non-crystalline HfO₂ with 6.7 surface OH groups per square nanometer, reaction O-H* + HfCpCl3 → O-HfCl3* + CpH (HfCpCl3 = trichloro(cyclopentadienyl)hafnium), 1.19 nm² cell by r²SCAN+rVV10 (remark: one patch of a glass that a learned potential made) => H–C separation at the saddle point for the bond that forms 1.31 angstrom, Hf–O separation at the saddle point for the bond that forms 1.98 angstrom, dTS(O–H) of the bond cleaved in the reaction 1.35 angstrom, smallest of the 5 scissile hafnium–carbon bond distances at the transition state 2.64 angstrom, longest of the 5 scissile Hf–C bond lengths in the TS geometry 3.49 angstrom, lower bound on the saddle-point imaginary frequency 964 cm-1
the gas-phase dissociative electron attachment e⁻ + AlH(tBu) → Al(tBu) + H⁻ by PBE0-D3(BJ)//ωB97X-D3(BJ) (remark: not checked against measurements) => minimum energy thermochemically required for the reaction at 0 K 1.45 eV